Calculated properties

According to r²SCAN, a (010)-oriented TiTaSi2 surface (P-6m2, hexagonal) (film thickness 4.4 Å) (remark: doubtful: it includes the strain energy of another functional's geometry) has a surface energy of 1.92 J/m2.
At the GGA-PBEsol level, a (100)-oriented BaPb surface (Cmcm, orthorhombic) (film thickness 7.9 Å) shows a surface energy of 0.71 J/m2.
At the MACE-MPA-0 (machine-learned potential) level, a (11-20)-oriented ordered InP0.5As0.5 surface (P3m1, trigonal) (film thickness 8.4 Å) shows a surface energy of 0.45 J/m2.
According to GGA-PBE, the (11-20) surface of HfZrCN (P3m1) (8.0 Å film) has a surface energy of 2.75 J/m2.